DFT results

α-cristobalite SiO2(101) surface with 4.9 single silanol groups/nm², reaction O-AlEt2* + H2O2 → O-AlEt(OOH)* + C2H6 (co-reactant's ligand exchange; following O-H* + AlEt3 → O-AlEt2* + C2H6; the grafted Al is bonded to one O and one OH of the surface), slab area 1.63 nm² per cell by rev-vdW-DF2//r2SCAN+rVV10 (remark: not checked against measurements; includes a rearrangement after desorption) -> volatile by-product desorption energy -0.10 eV